Simulation summary

With PBE0-D3(BJ)//ωB97X-D3(BJ), we obtain for the gas-phase electron-impact dissociative ionization ZnCl₂(C₂H₄) + e⁻ → Cl⁺ + ZnCl(C₂H₄) + 2e⁻ (remark: not checked against measurements) a thermochemical reaction threshold ΔE(0 K) of 17.04 eV.

With HSE06 on r2SCAN geometries, we obtain for a Zn atom (bonded to 5 O; to 4 O without the defect; 3.55 Å from the defect) at interstitial H (charge +1; as a hydroxyl; nearest metals Ga at 2.4 Å, In at 2.6 Å, In at 2.9 Å, Zn at 3.0 Å and Ga at 3.1 Å) in amorphous phase of In-Ga-Zn-O with 2:3:1 cation stoichiometry (remark: such values missed their lab check; a learned potential made the glass; includes a lasting rearrangement of the glass) a ⁶⁷Zn NMR quadrupolar coupling parameter C_Q of 17.8 MHz.

Calculations on CH₃CCH adsorbed on the Ni(111) surface with r2SCAN+rVV10//rev-vdW-DF2 (remark: the same calculation in rev-vdW-DF2 missed its lab check on binding energies) yield an adsorption free energy in the harmonic approximation at 200 °C and 10 Pa of -1.58 eV, an adsorption free energy in the harmonic approximation at 300 °C and 10 Pa of -1.32 eV and an adsorption free energy in the harmonic approximation at 400 °C and 10 Pa of -1.06 eV.

With r2SCAN, we obtain for Sn at the [1̄11] Σ13 (431) symmetric tilt grain boundary in bcc Mo (X_Mo substitutional at the GB, distance to GB plane 3.5 Å, one X atom per 1.01 nm²) (remark: this method missed its lab check) a segregation energy ΔE_seg from a bulk Mo substitutional site (negative if bound) of 0.06 eV.

With r2SCAN on r2SCAN+rVV10 geometries, we obtain for the reaction Si-O + H2O → Si-OH + H-O of one molecule with one Si-O bond in amorphous SiO2 of ordinary density, built by bond switching (at one 1.61 Å bond picked as typical, with the attacked Si bonded to 4 O, and the leaving O to 2 Si at an angle of 166° to the bond) (remark: the same calculation in r2SCAN+rVV10 missed its lab check on reaction energies; the glass is a bond-switching model; other bonds change too; the attacked bond doesn't fully break) a ΔE_r with respect to the isolated gas molecule and the empty glass host (exothermic if < 0) of 0.58 eV.

Calculations on the gas-phase dissociation RhMeF2 → RhMeF + F with ωB97M-V//ωB97X-D3(BJ) (remark: not checked against measurements) yield a bond cleavage energy at 0 K of 3.95 eV.

With vdW-DF2, we obtain for tricarbonyl(2,3-dimethylbutadiene)ruthenium adsorbed on Ru(0001), with a quarter layer of O in hcp hollows (2×2) (molecular adsorbate, areal density 0.99 nm⁻²) (remark: not checked against measurements; at best metastable, as a reacted form is lower in r2SCAN+rVV10) an adsorption energy, negative when adsorption is favourable of -0.77 eV.

Calculations on the gas-phase reaction e + VH → H⁺ + V + 2e with CCSD(T)//ωB97X-D3(BJ) (remark: not checked against measurements; a ground state's spin is unsure) yield a thermochemical reaction threshold ΔE(0 K) of 15.95 eV.